Simulation summary

HSE06 ΔSCF on r2SCAN+rVV10 geometries gives a surface Hf atom (bonded to 6 O, and to Cl of the adsorbate; 2.0 Å below the adsorbate-free surface's top heavy atom) beside intact adsorbed HfCl4 on hydroxylated monoclinic HfO2(-111), with 2.3 terminal OH, 2.3 bridging OH and 2.3 H2O per nm² (coverage 0.76 per nm²) (remark: its lab check passed, but had no case like this; its calibration, in a metal, may not carry over; a bond of the surface opens; less sure for a transition metal in a compound) a Hf 4f7/2 core-level binding energy (CLBE, from the surface's pre-adsorption vacuum level, aligned to one measured peak) of 21.21 eV.